DFT results

Q: What does r2SCAN+rVV10//rev-vdW-DF2 give for the reaction Ru(cymene)(chd)* → Ru(cyclo[CH2CHCHCHCHCH])(cymene)* + H* on Ru(0001) precovered with 5.0 H per nm² (1.59 nm² cell, chd: 1,3-cyclohexadiene, cymene: p-cymene) (remark: the same calculation in rev-vdW-DF2 missed its lab check on clean surfaces' barriers; the search may have missed a lower arrangement of the layer)?
A: The activation barrier from the adsorbed reactant is 0.94 eV and the energy of the transition state less that on the clean surface, both relative to the gas is 0.18 eV.

Q: What does optB88-vdW//rev-vdW-DF2 give for the reaction BOC(CH3)(CHC(CH3)(O))* → acac* + B* on Co(0001) (acac: acetylacetonate) (remark: the same calculation in rev-vdW-DF2 missed its lab check; only an estimate, as no saddle converged)?
A: The activation barrier from the adsorbed reactant is 1.80 eV.

Task: estimate the r2SCAN+rVV10//rev-vdW-DF2 result for the reaction CH3CH2CH2CH* → CH3CH2CH2C* + H* on Ru/Si-terminated CsCl-type RuSi(110) (remark: the same calculation in rev-vdW-DF2 missed its lab check).
Answer: activation barrier from the adsorbed reactant 0.22 eV

Q: What does optB88-vdW//rev-vdW-DF2 give for the surface reaction CH2NH2_ads → CH2NH_ads + H_ads on TiN(100), N/Ti termination (remark: the same calculation in rev-vdW-DF2 missed its lab check)?
A: The activation barrier from the adsorbed reactant is 1.30 eV.

Task: estimate the RPBE//rev-vdW-DF2 result for Cl–H bond breaking in HCl* to yield Cl* and H* on Si-terminated PtSi(011) (crystal axes b < a < c).
Answer: activation barrier from the adsorbed reactant 0.15 eV and energy of the transition state relative to the gas-phase reactant 0.20 eV

Q: What does optB88-vdW//rev-vdW-DF2 give for CH3CH2CH2CH3* → CH3CH2CH2CH2* + H* on C49 TiSi2(021) (Si-terminated, a < c < b setting) (remark: the same calculation in rev-vdW-DF2 missed its lab check)?
A: The activation barrier from the adsorbed reactant is 1.64 eV and the energy of the transition state relative to the gas-phase reactant is 1.19 eV.

Q: What does rev-vdW-DF2 give for the decomposition of surface-bound MoOF3 to surface-bound MoOF2 and fluorine adatom on Mo(321) (remark: this method missed its lab check)?
A: The activation barrier from the adsorbed reactant is 0.07 eV.

Task: estimate the r2SCAN+rVV10//rev-vdW-DF2 result for the reaction Sc(Cp)* → Sc(cyclo[CCHCHCHCH])* + H* on Al/Sc-terminated Al3Sc(111) precovered with 13.8 Al per nm² (supercell area of 1.16 nm²) (remark: the same calculation in rev-vdW-DF2 missed its lab check on clean surfaces' barriers).
Answer: activation barrier from the adsorbed reactant 1.71 eV and energy of the transition state less that on the clean surface, both relative to the gas 0.83 eV